Relaxed structures from a DFT study of MgZnO2 (Pmc21) with Ge on 12.5% of the Mg sites (2.6×10²¹ cm⁻³); ordered alloy, periodic array of neutral dopants, at the undoped r2SCAN lattice

They can include metastable forms, forms that only their symmetry keeps from distorting, and reference structures, such as a clean host or a free molecule. Many lattices were held, and may come from another functional.

A doped cell (1 Ge, 7 Mg, 16 O and 8 Zn atoms), relaxed in r2SCAN on the undoped crystal's lattice:
32
Lattice="0 -5.614 5.1527 0 5.614 5.1527 -6.5291 0 -5.1527" pbc="T T T"
O -4.954 -1.874 -2.003
O -6.496 0.9 -1.989
Ge -6.411 -4.627 -0.039
Zn -4.852 -1.835 -0.002
Mg -6.42 0.93 -0.02
Mg -3.241 1.021 0.004
Zn -4.913 3.788 0.042
O -1.535 1.819 0.543
O -6.514 -0.933 0.602
O -3.23 -0.786 0.582
O -4.863 1.908 0.639
O -4.135 -3.309 0.928
Zn -1.765 -3.735 2.48
Mg -3.334 -1.008 2.527
Zn -4.888 -3.721 2.609
Mg -0.05 -0.962 2.556
Zn -4.919 1.844 2.619
Zn -1.626 1.812 2.599
Mg -3.299 4.651 2.601
O -1.674 -1.872 3.148
O -1.688 3.688 3.14
O -3.271 -4.731 3.234
O -3.278 0.885 3.177
O -4.969 -1.815 3.254
Zn -1.617 -1.848 5.125
Zn -1.76 3.693 5.143
Mg -3.168 0.953 5.154
O -1.473 1.834 5.687
O -0.116 4.759 5.703
O -3.246 -0.924 5.78
Mg -0.065 -1.012 7.725
O -0.131 0.872 8.345

A doped cell (1 Ge, 7 Mg, 16 O and 8 Zn atoms), relaxed in r2SCAN on the undoped crystal's lattice:
32
Lattice="0 -5.614 5.1527 0 5.614 5.1527 -6.5291 0 -5.1527" pbc="T T T"
O -4.843 -1.902 -1.987
Zn -4.852 -1.946 -0.008
Mg -3.197 0.944 -0.016
Zn -4.915 3.824 -0.016
O -4.773 1.954 0.426
O -3.282 -0.914 0.598
O -4.999 -3.839 0.738
O -1.53 1.775 0.738
O 0 -0.826 0.792
Zn -1.66 -3.728 2.445
Zn -4.87 1.886 2.445
Mg -3.284 -0.949 2.566
Mg -3.245 4.665 2.566
Zn -4.92 -3.753 2.781
Mg 0 -0.957 2.808
Zn -1.609 1.861 2.781
O -3.222 -4.696 3.171
O -1.686 -1.902 3.166
O -4.935 -1.813 3.151
O -3.308 0.918 3.171
O -1.594 3.801 3.151
O 0 0.916 3.352
Ge 0 -4.693 5.086
Zn -1.677 -1.946 5.145
Mg -3.332 0.944 5.137
Zn -1.615 3.824 5.137
Mg 0 0.964 5.365
O 0 -1.067 5.571
O -1.756 1.954 5.578
O -3.247 -0.914 5.751
O 0 0.941 7.392
Mg 0 -0.973 7.558
